According to r2SCAN+rVV10, a neutral Zn atom on In's site in clean (110) face of InAs (1.57 nm² supercell) has a Bader charge of Zn in the topmost layer of 0.52 e, a net Bader charge on the Zn atom in the second atomic layer of 0.56 e, a net atomic charge of Zn from Bader analysis, third layer of 0.59 e, a zinc Bader charge, fourth atomic layer of 0.60 e and a QTAIM charge of the Zn atom in the sixth atomic layer of 0.60 e. According to HSE06 on r2SCAN geometries, a Ga atom (bonded to 4 O at 1.83 to 1.87 Å) in amorphous ternary oxide containing indium and gallium in a mole ratio of 1 to 1 (melt-quench model no. 8, without defects) (remark: such values missed their lab check; a learned potential made the glass) has a ⁷¹Ga quadrupolar coupling constant C_Q of -18.2 MHz. At the r2SCAN level, boundary diffusion of Mg in hcp Ru along the (11-22)[1-100] symmetric tilt boundary (remark: this method missed its lab check) shows an energy difference between substitutional Mg and the most stable state of Mg there of 0.00 eV and an energy of substitutional Mg paired with an Ru-site vacancy, relative to the lowest-energy Mg state there of 1.94 eV. According to r2SCAN+rVV10, a parallel MoGe2N4 bilayer sliding from AbBcBbA BcCaCcB to AbBcBbA CaAbAaC stacking (stacking listed bottom to top, anions in uppercase) (remark: this method missed its lab check) has a Frenkel–Kontorova width of a shear-type domain wall of 5.75 nm. According to rev-vdW-DF2, the splitting of surface-bound H2O2 into surface-bound OOH and H on the rhodium (111) surface already carrying 1.9 ethylcyclopentadienyl ligands per square nanometer (supercell area of 1.57 nm²) (remark: a reactant or product has no intact minimum) has a r(O···H) of the scissile bond in the transition structure of 1.47 angstrom, a magnitude of the TS imaginary frequency with the slab atoms held fixed of 632 cm⁻¹, a Bader charge on the adsorbate in the transition state (net) of -0.36 e and a zero-point energy correction to the forward activation energy of -0.19 eV. At the rev-vdW-DF2 level, the reaction Al(Me-amd)(C2H5)* → Al(C2H5)* + Me-amd* on Al/Cu-terminated θ-CuAl2(101) (Me-amd: N,N'-dimethylacetamidinate) (remark: this method missed its lab check; DFT didn't follow the whole path) shows a reaction barrier measured from the adsorbed reactant of 0.69 eV. According to LAK on r2SCAN geometries, an In atom (bonded to 5 O; 3.35 Å from the defect) at an O vacancy (charge 0; the missing O was bonded to 2 Ga; nearest metals Ga at 1.6 Å, Ga at 1.7 Å, Ga at 2.6 Å, In at 3.3 Å and In at 3.5 Å) in amorphous In-Ga oxide (In:Ga = 1:2) (remark: such values missed their lab check, which had only other elements; a learned potential made the glass) has a quadrupole coupling constant C_Q of ¹¹⁵In of 250 MHz. At the PBEsol level, Mo_5 on clean Si(100)-p(2×2) with buckled dimers (putative global minimum, unreacted with the surface) (remark: the same calculation in r2SCAN+rVV10 missed its lab check; an atom lies within the surface; the intact adatom is only metastable; rests on an intact structure that is metastable against reacting with the surface) shows a binding energy per atom relative to isolated adatoms (positive = bound) of 0.33 eV. According to HSE06, Sn on Si's site near the interface of SiO2 on Si0.75Ge0.25(001) strained to Si (z = 1.1 Å into a-SiO2 (z = 0 at interface 1), bonding neighbors: 4 O) (remark: one site in one model; one charge is only metastable; this method missed its lab check) has a thermodynamic charge transition level ε(0/-1) referenced to the Si0.75Ge0.25 valence band maximum of 1.86 eV, an E_C − E_t (0/-1, Si0.75Ge0.25) of -0.94 eV, a thermodynamic transition level ε(0/-1) relative to the valence band maximum of amorphous SiO2 of 5.67 eV, a separation between the amorphous SiO2 conduction-band edge and the 0/-1 trap level, E_C − E_t of 1.80 eV, a thermodynamic charge transition level ε(0/-2) referenced to the Si0.75Ge0.25 valence band maximum of 1.24 eV and an E_C − E_t (0/-2, Si0.75Ge0.25) of -0.33 eV. At the HSE06 level, a pair made of C replacing O and Ga replacing Al in alpha-Al2O3 [No. 167] (charge 0, spin 1, about C1 symmetry, nucleus: C with 1 Ga at 1.90 Å and 3 Al at 1.94 to 2.13 Å, part of the defect and with the most spin) shows a smallest-magnitude principal component of the carbon-13 HFC tensor of -45.3 MHz, a ¹³C hyperfine principal value A_2 (intermediate in magnitude) of 55.1 MHz, a ¹³C hyperfine principal value A_zz (largest in magnitude) of 63.3 MHz and a core-polarization correction to the ¹³C Fermi-contact hyperfine coupling of -78.5 MHz. At the r2SCAN ΔSCF level, B on C's site next to Ge on Si's site in 4H-SiC [P63mc] (4H polytype, charge -1, on the C site with 4 Si at 1.89 Å and the Si site with 4 C at 1.89 to 1.90 Å, atom: Ge with 1 B at 1.95 Å and 3 C at 1.97 to 1.98 Å, part of the defect) (remark: such values missed their lab check) shows a ΔE_B(Ge 2p) relative to Ge_Si (q = 0) of -1.08 eV, an initial-state Ge 2p binding-energy shift with respect to the Ge_Si defect with charge 0 of -0.98 eV and a final-state relaxation contribution to the Ge 2p BE shift (reference: Ge on the Si sublattice at charge 0) of -0.10 eV. At the r2SCAN+rVV10 level, the reaction Ge-H* + ZrCp(NMe2)3 → Ge-Zr(C5H5)(NMe2)2* + HNMe2 (ligand exchange on a hydrogen-ended surface) on Ge(100)-(2×1), with one H on each dimer atom (1.28 nm² cell) (remark: not checked against measurements) shows an adsorption energy before reaction (negative if bound) of -0.67 eV, an overall reaction energy, from separated reactants to separated products of -0.64 eV, a product-complex energy relative to the separated reactants (products adsorbed, not yet desorbed) of -1.17 eV and an energy required to desorb the gaseous product of 0.53 eV. According to HISS, the H interstitial in cuprite Cu2O (spin-polarized, total moment 1 μB at charge state 0 and 0 μB at charge state -1, not the lowest-energy structure but a metastable one at charge state -1) (remark: such values missed their lab check) has a relaxation energy in charge state 0, from the equilibrium geometry of charge state -1 of 0.22 eV, a HR factor, q = 0, starting at the q = -1 geometry of 9.8, an effective phonon frequency ħΩ for charge state 0 in the 0/-1 configuration coordinate diagram of 20 meV, a relaxation energy in charge state -1, from the equilibrium geometry of charge state 0 of 0.20 eV, a HR factor, q = -1, starting at the q = 0 geometry of 9.7 and an effective phonon frequency ħΩ for charge state -1 in the 0/-1 configuration coordinate diagram of 18 meV. At the HSE06 band edges on the r2SCAN+rVV10 line-up level, a shorted capacitor of polar (Pca21) HfO2 (001) between Mo(110) electrodes (8 cation planes thick, bcc Mo strained to fit the film, abrupt single-domain model, polarization counted from cubic fluorite, with 1 O removed for each outermost cation at its top interface, polarized toward the top interface) (remark: this method missed its lab check) shows an n-type Schottky barrier with polarisation pointing away from the interface of 2.13 eV, a φ_Bn at the interface where P points from the film into the electrode of 1.05 eV, a p-type SBH (polarization away from the interface) of 3.95 eV and a p-type Schottky barrier with polarisation pointing towards the interface of 5.04 eV. According to ωB97M-V/SMD//B3LYP-D4 with 12 explicit outer waters, [WOF2(OH)3]2- (solvent: water) (octahedral, S = 1/2) has a total charge on the outer waters from IAO population analysis of -0.59 e. At the r2SCAN level, Cu on Zn's site next to S on O's site in wurtzite ZnO [P63mc] (in its lowest form at each charge) (remark: not checked against measurements) shows a ΔV_rel (q = +1, E_F = E_V) of 11.9 Å³, a defect relaxation volume in charge state +1 at E_F = E_CBM of 13.5 Å³, a gradient of formation energy against tensile biaxial strain, (001) plane, charge +1, p-type limit (E_F at VBM) of -141 meV/%, a strain sensitivity of the defect formation energy under [100] uniaxial tensile stress, signed minimum over orientations (q = +1, Fermi level at VBM) of -62 meV/% and a formation energy change per unit tensile strain under [100] uniaxial stress, highest value over orientations, q = +1, E_F at the valence band maximum of -25 meV/%. According to PBEsol, wurtzite GaN alloyed with Be and Si at 12.5% and 12.5% of the cation sites, respectively (zero external stress, single Ga36Be6Si6N48 SQS cell, concerted ferroelectric switching via layered hexagonal geometry) (remark: the same calculation in r2SCAN+rVV10 missed its lab check; real films switch at far lower fields) has an E_c (intrinsic, max. path slope, forward) of 36.7 MV/cm and an intrinsic coercive field from max. dE/dP along the path, backward switching of 36.9 MV/cm. According to r2SCAN+rVV10, the reaction O-W(NtBu)2(NMe2)* + NH2 → O-W(NtBu)2(NMeCH2)* + NH3 (hydrogen abstraction by a radical; following O-H* + W(NtBu)2(NMe2)2 → O-W(NtBu)2(NMe2)* + HNMe2; the grafted W is bonded to one O of the surface) on α-cristobalite SiO2(101) with 4.9 single silanols per nm² (1.63 nm² cell) has an ε_HOMO of the product slab relative to the vacuum level after removal of any volatile product of -4.14 eV, a vacuum-aligned lowest empty level of the slab after reaction and purge of any gaseous product of -2.60 eV and a Δμ_z per cell (z outward, surface after the step minus surface before, any gaseous product removed) of 0.07 e Å. At the r2SCAN level, a pair made of Ca replacing Y and N replacing O in cubic O3Y2 [No. 206] (global-minimum configuration found for each charge state) (remark: the supercell may bias an open shell's anisotropy; not checked against measurements) shows a lowest diagonal component of the elastic dipole tensor in its principal axes, for charge state +2 and a Fermi level at the valence band edge (positive if it swells the crystal) of 2.9 eV, a second-largest principal value of the elastic dipole tensor P_ij at q = +2 with the Fermi level at the valence band edge (positive sign for expansion) of 9.1 eV and a most positive principal value of the elastic dipole tensor for charge state +2, Fermi level pinned at the VBM (positive for an expansive defect) of 11.3 eV. According to optB88-vdW//rev-vdW-DF2, Al(C2H5)3 adsorbed on Al/Ni-terminated NiAl(110) precovered with 2.4 acac per nm² (1.64 nm² cell, acac: acetylacetonate) (remark: a rough estimate, and no saddle; the path's top lies elsewhere) has a barrier to passage of the molecule through the surface layer, measured from the gas phase of 0.45 eV. At the optB88-vdW on rev-vdW-DF2 geometries level, an ordered monolayer of the carboxylic acid C12H25NO2 (R-COOH → RCOO* + ½ H2, R = 11-aminoundecyl) on Mo(110) (clean surface) (packing density 4.09 molecules/nm², 2 per supercell) (remark: this kind of calculation missed its lab check; such changes were mostly too negative; noisy by about 0.05 eV; a carboxylate has bent over, and binds through its carbon too) shows a ΔWF upon coating of -1.72 eV. According to rev-vdW-DF2, the reaction Al(N(CH3)2)3* + ZrCp2Cl2* → Al(N(CH3)2)3Cl* + ZrCp2Cl* on Al-terminated D023-ZrAl3(110) (remark: this method puts whole depositions too far uphill) has a ΔE_rxn (species adsorbed separately) of -0.14 eV. At the r2SCAN on HSE06 geometries level, Pt replacing Ga in zinc-blende AsGa (charge 0, spin 3/2, about Td symmetry, nucleus: Ga with 4 As at 2.45 to 2.46 Å, 8.01 Å from the atom with the most spin, mean of 12 alike) (remark: the ground state is unsure; the isotropic part lacks core polarization; in a test radical the isotropic part was over 25% off the all-electron value) shows an isotropic hyperfine parameter a(⁶⁹Ga) of 6.33 MHz and a dipolar hyperfine coupling T(⁶⁹Ga) (A∥ = A_iso + 2T) of 0.66 MHz. At the PW6B95-D3(BJ)//ωB97X-D3(BJ) level, the product complex of the gas-phase protonolysis V(N(CH3)2)4 + CH3OH → V(N(CH3)2)3(CH3O) + HN(CH3)2 (doublet spin state) (remark: not checked against measurements) shows an enthalpy at 298 K with respect to the infinitely separated reactants of -57.0 kJ/mol. At the r2SCAN on r2SCAN+rVV10 geometries level, a C atom (in C2H5; bonded to 2 H and C, and to Zr of the surface; C-C 1.52 Å, C-surface Zr 2.27 Å) of the adsorbed product of the step ZnEt* → Zn* + Et* (earlier: ZnEt2 dissociates at its bond to Et) on clean (-111)-oriented monoclinic ZrO2 surface (coverage = 0.75/nm2) (remark: the product may have lower forms) shows a Q_Bader of C (ground state) of -0.33 e, a Bader atomic charge q(C) in the core-hole final state, hole charge counted of -1.17 e and an extra electrons in the adsorbate's Bader volumes with the core hole relative to the ground state (overestimate of charge transfer) of 0.32. According to harmonic transition-state theory on RPBE//rev-vdW-DF2, the surface reaction Al(CH3)2Cl(ad) → Al(CH3)Cl(ad) + CH3(ad) on Al-terminated Al3Ta(110) after deposition of 17.2 Al atoms/nm² (supercell area of 1.4 nm²) (remark: may be too fast, as any rise to the separated fragments isn't counted) has a 200 °C forward rate constant, log10(k/s⁻¹) of 7.3, a 300 °C forward rate constant, log10(k/s⁻¹) of 8.1, a 400 °C forward rate constant, log10(k/s⁻¹) of 8.6 and a log10 of the reaction probability per gas-surface collision at 300 °C of -7.7. According to rev-vdW-DF2, oxygen in-diffusion at the stepped Ir(211) surface (5.5 oxygen adatoms per square nanometer (4 per cell), all left on the surface but the most weakly bound, which moves from its best buried site no deeper than 2.15 Å to its best site 2.15 to 4.3 Å deep) (remark: not checked against measurements) has an overall electronic energy barrier (w/o ZPVE) of 3.27 eV, a ZPE correction to the activation energy of -0.03 eV and a rate prefactor ν at 300 °C of 8.7e+12 s⁻¹. According to r2SCAN+rVV10, the reaction B-C + HBr → B-Br + H-C of one molecule with one B-C bond in amorphous Si28B24N54C8H10 cell representing SiBCN with 8 at.% H (at one 1.57 Å bond picked as typical, with the attacked B bonded to 2 N and 1 C, and the leaving C to 2 B and 2 Si at angles of 108°, 113° and 114° to the bond, in the product) (remark: the glass is a bond-switching model) has a QTAIM charge of the attacked B center of 2.12 e, a q_Bader(leaving C) of -2.09 e, a QTAIM charge of the molecule's Br atom of -0.60 e and a partial charge (Bader) on the transferred H of -0.03 e. According to PBEsol, a single B atom adsorbed on Au(100) (remark: the same calculation in r2SCAN+rVV10 missed its lab check on barriers; the saddle lies beneath the surface) has an adatom migration barrier for hopping in the most favorable direction of 0.923 eV. According to ωB97M-V/SMD//B3LYP-D4, the intermediate in the aqueous oxidation of the Si-H bond of SiH2(CH3)-H (a cluster model of hydrogen-rich SiC or SiCO) by HO2⁻ (3 further explicit waters, etchant at 1 mol/L, multistep oxidation; at this point: adduct) has a Si(central)–H(leaving) Wiberg index of 0.82, a partial charge on the central Si from IAO population analysis of 0.83 e, an intrinsic atomic orbital (IAO) charge of the departing hydrogen of -0.28 e and a bond order (Wiberg) of the new Si–O linkage of 0.25. According to r2SCAN, an O atom (bonded to 4 Zn; 3.98 Å from the defect) at interstitial H (charge -1; as a hydroxyl; nearest metals Ga at 2.3 Å, Zn at 2.3 Å, Zn at 2.6 Å, Zn at 2.7 Å and Zn at 2.8 Å) in amorphous 1:3:6 indium-gallium-zinc oxide (remark: not checked against measurements; a learned potential made the glass; metals trap two of the electrons, and in HSE06 such forms are almost never as stable as charge +1; without the cell's charged background, about 0.2 eV higher per unit of positive charge; with the core hole its sign may differ) has an initial-state O 1s core-level shift (CLS) from the mean O binding energy in the defect-free film of -0.01 eV and an initial-state contribution to the O 1s binding energy shift, referenced to the same atom with no defect present of -0.02 eV. At the rev-vdW-DF2//r2SCAN+rVV10 level, the reaction C2H5* + H* → C2H6(g) (recombinative desorption) at two top atoms that face each other across a trough (In-C2H5 and N-H) on otherwise clean InN(10-10) (1.61 nm² cell) (remark: not checked against measurements) shows a ΔE_rxn (separated products) of 1.05 eV, a surface reaction energy excluding product desorption of 0.77 eV and an energy required to desorb the gaseous product of 0.28 eV.